DFT results

crystal	space group	system	theory	remark	result	observed
orthorhombic HfO₂(0 0 1) slab	Pbcn	thickness t = 10.4 Å	r²SCAN+D3(BJ)	-	electron affinity 2.71 eV	HfO2 (phase not stated): electron affinity = 2.7 eV
AgAlSnSe4	Imma	-	SCAN	doubtful: it includes the strain energy of another functional's geometry	E_f -0.52 eV atom⁻¹	-
cubic Ta₃Rh	Pm-3n	neutral rhodium vacancy defect (VRh), supercell size: 32 atoms, chemical potential limit: Rh-rich	MACE-MPA-0 (machine-learned potential)	-	E_form 4.34 eV	-
tetragonal Y₈S₇	I4/mmm	-	r²SCAN	-	cell parameter a 7.781 Å; cell length c 11.01 Å	-
PbBi3Fe3TiO12	P1	neutral O vacancy (site 10 of 12), 40-atom cell	PBEsol	not the ground state	total magnetic moment per cell 28 Bohr magnetons; largest atomic spin magnetic moment 3.577 Bohr magnetons	-
rhombohedral RuCo	R-3m	substitutional silver on the ruthenium site (AgRu) (next to 6 Co and 6 Ru), with 6.25% silver	r²SCAN	-	cell parameter a 2.638 Å; cell length c 50.59 Å; mean dopant–neighbour distance over the 12 closest atoms 2.645 Å; atomic volume change ΔΩ/Ω_0 0.874 %	-
orthorhombic ScTa₂Ru(1 0 0) slab	Immm	thickness t = 9.5 Å	MGGAC	-	mean density of states in a window of roughly ±0.2 eV centred on E_F 0.974 states/eV per atom	-
monoclinic Au₈InSn₂(1 0 0) slab	C2/m	thickness t = 22.1 Å	PBEsol	-	surface energy γ 0.63 J/m^2	-
orthorhombic K₃Ta₂NbO₉	Cmmm	neutral interstitial fluorine atom (Fᵢ), supercell size: 30 atoms	optB88-vdW	-	total magnetic moment per cell 1 Bohr magnetons; largest atomic spin magnetic moment 0.618 Bohr magnetons	-
tetragonal NbNi(1 1 0) slab	P4/mmm	thickness t = 7.6 Å	HISS+SOC	doubtful: it includes the strain energy of another functional's geometry	surface energy γ 2.48 J/m^2	-
hexagonal RbZnP	P6₃/mmc	-	HSE06	-	computed smallest valence-to-conduction band gap at the same k-point 1.405 eV; hole effective mass (harmonic mean over directions) 0.228 m₀	-
K3ReH6	Fm-3m	(110) surface, 9.0 Å film	HSE06	doubtful	computed E_g 0.64 eV	-
orthorhombic In₂HfO₅(0 0 1) slab	Cmcm	thickness t = 16.1 Å	r²SCAN+D3(BJ)	-	electron affinity 3.64 eV	-
rhombohedral TlAsTe₂(11-20) slab	R3m	thickness t = 10.4 Å	HSE06	-	computed E_g 1.34 eV	bulk TlAsTe2 (amorphous): optical gap = 0.62 eV (300 K)
tetragonal W₅Mo₃(1 1 0) slab	P4/mmm	thickness t = 4.4 Å	PBEsol	doubtful	mean density of states in a window of roughly ±0.2 eV centred on E_F 0.851 states/eV per atom	-
ε-InSe	P-6m2	sheet, 2 layers	rev-vdW-DF2	-	ionization potential (IP) 5.83 eV	-